Computed values

Mo substituting for V in ZrVRh6 (P4/mmm) (1 in 4) was studied in PBEsol, where its substitution energy equals 0.40 eV. Within HSE06, triclinic SrAg3Ga9 (P-1, no. 2) is found to have a density of states within about 0.4 eV of the Fermi level of 0.293 states/eV per atom. A (10-11) film of Au3SnBi3 (about 14 Å thick (on the ordered crystal's own axes), with Pb for the outermost Bi) was studied in r2SCAN, where its density of states within about 0.2 eV of the Fermi level equals 0.340 states/eV per atom. the orthorhombic Hf2Au8Zn (010) surface (Immm, no. 71) (9.8 Å slab) was studied in HSE06, where its density of states within about 0.2 eV of the Fermi level equals 0.324 states/eV per atom. Within PBEsol, monoclinic Mg4Zn3CdTe8 (C2, no. 5) is found to have a hole mass (harmonic mean over directions) of 0.289 m_e and an energy of mixing from MgZnTe2 and MgCdTe2 in the I-42d structure of 2.697 meV/atom. The neutral point defect V_H (site 2 of 2) in orthorhombic Li3RhH4 (Cmcm, no. 63) (48-atom supercell) was studied in mBEEF, where its net spin moment of the cell equals 1 μB and its largest spin moment on one atom equals 0.361 μB. A neutral Ga vacancy (5-fold site) in LaZnGa3 (P-1) (30-atom cell) was studied in HSE06, where its density of states within about 0.4 eV of the Fermi level equals 0.281 states/eV per atom. Within LDA, the neutral point defect V_Sb (site 1 of 3) in rhombohedral In4Ga3Sb7 (R3, no. 146) (28-atom supercell, referenced to the pure elements) (remark: doubtful: it includes the strain energy of another functional's geometry) is found to have a formation energy of 2.79 eV. Within r²SCAN+SOC, BaYIn2 (P4/mmm) is found to have a formation energy of -0.60 eV per atom. cubic YAg2Al (Fm-3m, no. 225) was studied in r²SCAN+rVV10, where its density of states within about 0.2 eV of the Fermi level equals 0.336 states/eV per atom and its mean Fermi velocity equals 7.152 10⁵ m/s. Within MACE-MPA-0+D3(BJ) (machine-learned potential), the neutral point defect Sb_i in triclinic Cs2SbSnH (P-1, no. 2) (30-atom supercell, referenced to the pure elements) is found to have a formation energy of 0.67 eV. Cu substituting for Hg (site 2 of 2) in MgCdHgS3 (P3m1) (1 in 6) was studied in HSE06 (remark: doubtful: the k-mesh, or the interpolation on it, may be too coarse), where its calculated widest gap near the Fermi level equals 1.429 eV, its net spin moment of the cell equals 0.000 μB and its largest spin moment on one atom equals 0.000 μB. Within vdW-DF3-opt2, tetragonal SrPdAgSi2 (I-4m2, no. 119) is found to have a density of states within about 0.2 eV of the Fermi level of 0.434 states/eV per atom. the orthorhombic MgHg2SSe2 (010) surface (Cmc21, no. 36) (10.9 Å slab) was studied in LDA (remark: doubtful: it includes the strain energy of another functional's geometry), where its surface energy equals 0.36 J/m². The point defect Cd_Ga in tetragonal InGaSn2 (P4/mmm, no. 123) (1 of 8 replaced) was studied in r2SCAN (remark: doubtful: the k-mesh, or the interpolation on it, may be too coarse), where its substitution energy equals 0.46 eV. The point defect Bi_Te in tetragonal Rb2KTeH (P4/mmm, no. 123) (1 of 8 replaced) was studied in r²SCAN+D4, where its net spin moment of the cell equals 1 μB and its largest spin moment on one atom equals 0.687 μB. The neutral point defect Au_Al in trigonal LaAu2AgAl2 (P-3m1, no. 164) (24-atom supercell, referenced to the pure elements) was studied in SevenNet-l3i5 (machine-learned potential), where its formation energy equals 0.35 eV. hexagonal Ca3IrIn3Ge2 (P-62m, no. 189) was studied in HSE06 (remark: doubtful: it includes the strain energy of another functional's geometry), where its formation energy equals -0.57 eV per atom. The point defect Cu_Ag in tetragonal Ru6IrAg (P4/mmm, no. 123) (1 of 4 replaced) was studied in PBEsol, where its density of states within about 0.4 eV of the Fermi level equals 1.160 states/eV per atom. A substitutional vanadium impurity at the Zr site in monoclinic ZrTi2NiSi4 (Pm, no. 6) (1 of 4 replaced) was studied in PBEsol (remark: doubtful: the average over energy may be far from the value at the Fermi level itself, and can even change the other way), where its density of states within about 0.4 eV of the Fermi level equals 0.557 states/eV per atom. the tetragonal Ti2Ge (101) surface (I4/mcm, no. 140) (7.8 Å slab) was studied in HSE06, where its work function equals 3.63 eV. the tetragonal Si2C (100) surface (I-4m2, no. 119) (4.9 Å slab) was studied in Tersoff (force field), where its surface energy equals 1.73 J/m². Within PBEsol, the (100) surface of Ru2Ni3Al5 (Cmmm) (6.1 Å film) is found to have a density of states within about 0.2 eV of the Fermi level of 0.706 states/eV per atom. monoclinic CoCu5 (Pm, no. 6) was studied in PBEsol, where its longitudinal speed of sound in a polycrystal equals 5.281 km/s, its transverse speed of sound in a polycrystal equals 2.598 km/s and its elastic Debye temperature equals 388.6 K. PdPt3Te5Se3 (R3) was studied in r2SCAN (remark: doubtful: differences from other cells or methods may come from unequal k-meshes, smearings or other settings), where its bulk modulus equals 97 GPa. UB12 (Fm-3m) was studied in r2SCAN, where its formation energy equals -0.28 eV per atom. Measurements on it find a formation enthalpy of -103.5 kcal/mol, or -0.3452 eV/atom (298 K). Within r2SCAN, the point defect Au_Pt in fluorite-type PtSn2 (1 of 8 replaced) is found to have a density of states within about 0.4 eV of the Fermi level of 0.348 states/eV per atom. The point defect Mn_Au in tetragonal Au2AgAlTe4 (I-42m, no. 121) (1 of 8 replaced) was studied in HISS, where its net spin moment of the cell equals 3.671 μB and its largest spin moment on one atom equals 4.603 μB. Within PET-OMAD-S (machine-learned potential), the point defect Hf_Sr in tetragonal SrCoGa5 (P4/mmm, no. 123) (1 of 4 replaced) is found to have a substitution energy of -0.85 eV. Within r²SCAN+rVV10, MnTeMoO6 (P21212) (remark: not the ground state) is found to have a largest spin moment on one atom of 4.337 μB. The point defect In_Hf in a sheet of HfSHBr (1 of 9 replaced) was studied in r2SCAN (remark: doubtful), where its work function equals 6.67 eV. The point defect Li_Cu in orthorhombic AgCuIn4 (Cccm, no. 66) (1 of 6 replaced) was studied in PET-OMat-S (machine-learned potential), where its substitution energy equals -0.70 eV.